formula, method, energy relative to the starting structure [eV]
"Si: silicon with 1 Li and 1 H added, and 1 Si removed, in charge state −2, structure 03c713", PBEsol, -0.34
"SiO2: α-quartz with 1 N and 1 O added, in charge state −2, structure 315693", PBEsol, -0.66
"HfO2: monoclinic HfO2 with 1 Ag, 1 F and 1 H added, in charge state +2, structure 614fd1", PBEsol, -0.20
"SiC: 4H-SiC with 1 C, 1 O and 1 P added, in charge state −1, structure c2fffb", PBEsol, 0.85